wz-GaN alloyed with P at an anion fraction of 2.08%, Ga₄₈PN₄₇ supercell, zero stress by r2SCAN+rVV10 → volume per cation site 22.91 Å³, axial ratio 1.629, average internal cell parameter u, in units of c 0.3766
Ni(tmeda)Cl2 adsorbed on Ni/Si-terminated NiSi(111) precovered with 7.8 Ni per nm², 1.54 nm² cell, tmeda: tetramethylethylenediamine by RPBE//rev-vdW-DF2 (remark: the same calculation in rev-vdW-DF2 missed its lab check on clean surfaces; an adsorbed state may be short-lived; it may split as it lands; may be bound too weakly, as this method favours another spin) → E_ads (negative if bound) -0.96 eV
reactant complex of the gas-phase abstraction Al(CH3CH(CH3)O)(CH3)2 + Br → Al(CH3CH(CH3)O)(CH2)(CH3) + HBr, S = 1/2 by ωB97M-V//ωB97X-D3(BJ) (remark: not checked against measurements) → H_rel (298 K, separated reactants as zero) -114.9 kJ/mol
zinc-blende GaAs (F-43m), Se on As's site next to a vacancy of As, net spin 1 μB at charge +1 and 0 μB at charge 0 by HISS (remark: one charge is never the lowest (negative U); such values missed their lab check) → E_rel (q = 0, from the q = +1 geometry) 0.48 eV
cubic diamond (carbon), Be-vacancy complex (Be_C–V_C), net magnetization 2 μB (q = -2), 1 μB (q = -3) by DD-r2SCAN (remark: an unsure charge correction; such values missed their lab check) → spectral width of the emission at T = 0 K (e⁻ capture, initial q = -2) 0.24 eV, PL FWHM (0 K, hole capture, initial charge -3) 0.22 eV
B1 magnesium oxide, Na-H pair (Na_Mg–Hᵢ), charge -1, spin 1/2, about C3v symmetry, nucleus: Mg with 6 O at 1.98 to 2.12 Å, 3.53 Å from the atom with the most spin, mean of 3 alike by PBEsol on HSE06 geometries (remark: this charge is never the stable one) → ²⁵Mg quadrupolar coupling constant CQ -6.84 MHz, site spin magnetisation (Voronoi-cell integration) 0.004 electrons
H in place of one Al atom 2.8 Å below the Al-terminated RuAl(100) surface, H sits at the side of the vacancy, whose formation is included by rev-vdW-DF2 → Δz of H from the topmost clean-surface atoms (positive outward) -3.82 angstrom, off-center displacement of H 1.12 angstrom, nearest-neighbor H–Ru distance 1.81 angstrom, nearest-neighbor H–Al distance 2.09 angstrom, H Bader charge -0.20 e, greatest distance moved by a host atom 0.14 angstrom
Y/Ta-codoped Hf₀.₅Zr₀.₅O₂ in the antipolar Pbca phase, 6.25 cation% Y and 6.25 cation% Ta, lattice-matched to the polar phase's (001) plane under 0% biaxial strain, own minimum-energy orientation, cation disorder from a single Hf₁₄Zr₁₄Y₂Ta₂O₆₄ SQS by r2SCAN+rVV10 → effective coordination number of yttrium 6.8, mean bond distance of Y to its bonded neighbours 2.260 angstrom, effective coordination number of hafnium 6.8, mean bond distance of Hf to its bonded neighbours 2.135 angstrom, effective coordination number of zirconium 6.8, mean bond distance of Zr to its bonded neighbours 2.147 angstrom
decomposition of adsorbed Al(CH₃)₂F to adsorbed Al(CH₃)F and adsorbed CH₃ on the Rh(211) surface by rev-vdW-DF2 (remark: this method missed its lab check) → energy barrier for the surface reaction from the adsorbed initial state 0.00 eV, Ea,app (from the gas-phase reactant) -2.34 eV
rutile germanium dioxide, Sb-vacancy pair (Sb_Ge–V_Ge), charge-state-specific ground-state geometry by HSEsol (remark: not checked against measurements) → relaxation volume (charge state -3, electron reservoir at the VBM) 12.9 Å³, defect relaxation volume in charge state -3 at EF = E_CBM -12.0 Å³, ∂E^f/∂ε_biax, (001) plane, tensile ε > 0, q = -3, EF = VBM -372 meV/%, ∂E_form/∂ε for [100] uniaxial loading with free lateral relaxation, tensile strain positive, charge -3, Fermi energy at the VBM -97 meV/%
amorphous In-Ga oxide (In:Ga = 1:1), In atom (with a share of the trapped electrons; neighbours O at 2.14, 2.22, 2.23, 2.25 and 2.42 Å; nearest metal Ga at 2.64 Å; 2.36 Å from the defect) at an O vacancy holding one H (charge -1; as H on metal; the missing O was bonded to 3 In and 1 Ga; nearest metals Ga at 1.5 Å, In at 2.4 Å, In at 2.4 Å, In at 2.5 Å and Ga at 3.6 Å) by r2SCAN ΔSCF (remark: not checked against measurements; a learned potential made the glass; it may ionize in a larger cell; metals trap two of the electrons, and in HSE06 such forms are almost never as stable as charge +1; without the cell's charged background, about 0.2 eV higher per unit of positive charge) → core-electron binding energy shift ΔCEBE of In 3d from the In mean in the defect-free film -0.49 eV
clean cobalt (0001) surface, reaction SiCl4 → SiCl3* + Cl* (dissociative adsorption), A = 0.84 nm² per surface cell by rev-vdW-DF2//r2SCAN+rVV10 (remark: r2SCAN+rVV10 missed its lab check on barriers) → activation energy from the adsorbed state 0.47 eV, apparent activation energy (TS relative to the separated reactants) 0.06 eV, overall kinetic barrier (largest cumulative energy climb between any state and a later one) 0.47 eV
decomposition step of surface-bound cyclic C(CH₂CH₃)(O)CHCHCHCH to cyclic C(CH₂CH₃)(O)CHCCHCH plus adsorbed H on Ir(100) by optB88-vdW//rev-vdW-DF2 (remark: the same calculation in rev-vdW-DF2 missed its lab check) → energy barrier for the surface reaction from the adsorbed initial state 1.00 eV
cobalt cluster (n = 4) on a bare AlN(10-10) substrate, most stable structure located, not reacted with the substrate by PBEsol (remark: the same calculation in r2SCAN+rVV10 missed its lab check) → binding energy per atom relative to isolated adatoms (positive = bound) 0.77 eV, binding energy of one atom to the rest of the adsorbed cluster, relative to an isolated adatom (positive if bound) 0.63 eV, formation energy per atom with respect to bulk metal 1.74 eV, per-atom atomisation energy of the adsorbed cluster into gas-phase atoms, leaving the clean slab 4.08 eV, energy cost of dividing into two surface-bound clusters with 2 and 2 atoms 1.78 eV
third saddle point on the path by which water, aided by NH₃, cleaves the Si–N bond of the silicon nitride model compound SiH(OH)₂-NHSiH₃ in aqueous solution, 3 further explicit waters, etchant at 1 mol/L, associative path; at this point: Si-N breaks by B3LYP-D4/C-PCM → Si–N(leaving group) distance 2.407 angstrom, magnitude of the unstable-mode frequency 119 cm⁻¹
zinc-blende aluminum arsenide, Be-O pair (Be_Al–O_As), charge 0, C3v symmetry, local vibrational mode: the 3rd highest of 7 by r2SCAN (remark: may lie within the host's longitudinal optical band) → KE(Al)/KE(mode) for Al at 1.93 Å from defect O (maximum over 3 such atoms) 0.21, fraction of the mode's kinetic energy on an Al atom 1.93 Å from the defect's O (2nd largest fraction among 3 such atoms) 0.20, fraction of the mode's kinetic energy on an Al atom 1.93 Å from the defect's O (3rd largest fraction among 3 such atoms) 0.20, proportion of the vibrational mode's kinetic energy localised on the oxygen of the defect 0.18
gaseous HfCl2(OtBu), name: (tert-butoxo)dichlorohafnium by binary-encounter-Bethe (BEB) theory on G0W0 levels//ωB97X-D3(BJ) (remark: not checked against measurements) → total ionization cross section at an incident electron energy of 8 eV 0.129 Å², total ionization cross section at an incident electron energy of 10 eV 0.466 Å², total ionization cross section at an incident electron energy of 12 eV 0.930 Å², total ionization cross section at an incident electron energy of 15 eV 3.75 Å², total ionization cross section at an incident electron energy of 20 eV 9.42 Å², total ionization cross section at an incident electron energy of 30 eV 17.1 Å²
amorphous Si₃N₄ surface with 4.3 F/nm² and 4.3 NH/nm², etch step (*N)3SiF + CH3F(g) → (*N)2SiF2 + *N(CH3) (CH3F breaking the Si-N back bond), Si site with initial bond lengths Si-F 1.58 Å and Si-N 1.73, 1.77, 1.80 Å, breaking the 1.80 Å bond, 1.16 nm² cell by transition-state theory on HSE06-D3(BJ)//r2SCAN+rVV10 (remark: r2SCAN+rVV10 missed its lab check on barriers; a lower path may exist; a structure isn't fully relaxed; its edge-sharing tetrahedra may be unusually reactive; one patch of a glass that a learned potential made; one site of one small amorphous model; the surface is metastable, as it has a lower form; this method's largest rise lies between other states) → log10 of the rate of passage through the TS in s⁻¹ per free site from the gas-phase reactant at 1 Torr and 25 °C -32.1, log10 of the rate of passage through the TS in s⁻¹ per free site from the gas-phase reactant at 1 Torr and 250 °C -17.0, log10 of the rate of passage through the TS in s⁻¹ per free site from the gas-phase reactant at 1 Torr and 600 °C -8.8, log10(k/s⁻¹) for barrier crossing from the adsorbed state at 25 °C -28.0, log10(k/s⁻¹) for barrier crossing from the adsorbed state at 250 °C -10.5, log10(k/s⁻¹) for barrier crossing from the adsorbed state at 600 °C -1.3
amorphous In-Zn mixed oxide with a molar In-to-Zn ratio of 1:1, In atom (bonded to 4 O; to 5 O without the defect; 3.81 Å from the defect) at an O vacancy (charge +2; the missing O was bonded to 3 In and 1 Zn; nearest metals In at 2.0 Å, Zn at 2.2 Å, In at 2.4 Å, In at 2.5 Å and In at 3.5 Å) by r2SCAN (remark: such values missed their lab check, which had only other elements; a learned potential made the glass) → ¹¹⁵In quadrupolar coupling constant C_Q -326 MHz, η (EFG) 0.48
hydroxylated monoclinic ZrO₂(-111) carrying 2.3 on-top (terminal) OH, 2.3 bridging OH and 2.3 H₂O per square nanometre, etch step HCl(g) → Cl (on 1 Zr) + H (on 1 O) (HCl splitting its H-Cl bond, starting over Zr and O), simulation cell of 1.33 nm² by HSE06-D3(BJ)//r2SCAN+rVV10 → calculated pre-reaction bandgap of the thin slab with surface states 5.58 eV, highest occupied orbital energy of the initial slab on the absolute vacuum scale -7.37 eV, lowest unoccupied level of the slab relative to the vacuum level before reaction -1.79 eV, calculated post-reaction thin-slab bandgap (products adsorbed, surface states included) 5.51 eV
SiH₃SiHSiH₃ adsorbed on Si-terminated NbSi₂(10-12) precovered with 16.3 F per nm², in-plane cell area 1.53 nm² by optB88-vdW//rev-vdW-DF2 (remark: the same calculation in rev-vdW-DF2 missed its lab check on clean surfaces; the surface itself rearranges; the layer rearranges into a lower form than its reference; the layer has a lower arrangement that the search missed; may include a further rebuilding of the surface) → formation energy with SiH₄(g) and H₂(g) as reference states -0.57 eV
WSi₂ (tungsten disilicide) (I4/mmm, tetragonal), freestanding 1.14 nm thick membrane with (110) surface orientation, made, 5 atomic planes, ordered array of 5.6 F adatoms per nm² on the upper surface by r2SCAN (remark: this method missed its lab check on elements' work functions; magnetic here, unlike the bulk, perhaps spuriously) → (Φ_top + Φ_bottom)/2 5.19 eV
amorphous In-Ga oxide (In:Ga = 1:5), Ga atom (bonded to 4 O; 3.33 Å from the defect) at an O vacancy holding one H (charge -1; as H on metal; the missing O was bonded to 4 Ga; nearest metals Ga at 1.4 Å, Ga at 1.8 Å, Ga at 2.3 Å, Ga at 2.5 Å and Ga at 3.3 Å) by r2SCAN (remark: not checked against measurements; a learned potential made the glass; it may ionize in a larger cell; metals trap two of the electrons, and in HSE06 such forms are almost never as stable as charge +1; without the cell's charged background, about 0.2 eV higher per unit of positive charge; with the core hole its sign may differ) → initial-state Ga 1s binding energy relative to the average for gallium in the defect-free film 0.20 eV, initial-state contribution to the Ga 1s binding energy shift, referenced to the same atom with no defect present -0.23 eV
thermal atomic layer deposition of Ru on Ru(0001) from Ru(CO)₅ and (CH₃)₂NNH₂, with Ru(CO)₅ dosed first, doses: 10 Pa for 2 s then 100 Pa for 10 s, with 5 s purges by a mean-field microkinetic model on rev-vdW-DF2 (worse than guessing on published processes) (remark: this model missed its lab check; the model has no sink for the precursor's carbon, so any that stays limits growth; unlimited, CVD-like growth from an endless supply of gas, with solid C favoured) → net per-cycle Ru growth at 100 °C 1.2 atoms/nm², net per-cycle Ru growth at 200 °C 1200 atoms/nm²